r²SCAN gives Ni5RhIn3Sn3 (Pmm2) a per-atom electron population of the occupied Ni(3d) states of 8.9, a centroid of the occupied Ni 3d PDOS (EF = 0) of -1.98 eV, a per-atom electron population of the occupied Rh(4d) states of 8.5, a centroid of the occupied Rh 4d PDOS (EF = 0) of -2.91 eV, a per-atom electron population of the occupied In(5s) states of 1.2 and a centroid of the occupied In 5s PDOS (EF = 0) of -6.15 eV.
r2SCAN+rVV10 gives C8H5NOS2 (Pna21) a per-atom electron population of the occupied N(2p) states of 3.6, a barycentre of the filled part of the N 2p band referenced to the valence band edge Ev of -3.69 eV, a per-atom electron population of the occupied S(3p) states of 3.8 and a barycentre of the filled part of the S 3p band referenced to the valence band edge Ev of -3.47 eV.
r2SCAN+U predicts that YMnAlO5 (Pbam) has a per-atom electron population of the occupied Y(4d) states of 1.1, a barycentre of the filled part of the Y 4d band referenced to the valence band edge Ev of -2.76 eV, a per-atom electron population of the occupied Mn(3d) states of 4.8, a barycentre of the filled part of the Mn 3d band referenced to the valence band edge Ev of -3.82 eV, a per-atom electron population of the occupied Al(3p) states of 0.6 and a barycentre of the filled part of the Al 3p band referenced to the valence band edge Ev of -3.52 eV.
r²SCAN predicts that LaNiIr (P-6m2) has a per-atom electron population of the occupied Ir(5d) states of 8.1 and a centroid of the occupied Ir 5d PDOS (EF = 0) of -2.37 eV.